DFT results

hexagonal GeSb2Te4, temperature: 600, bands: hse06; Boltzmann transport at a constant relaxation time (r²SCAN's bands fitted to HSE06's, with spin-orbit coupling); Seebeck coefficient α (no doping, 600 K) 53 μV K⁻¹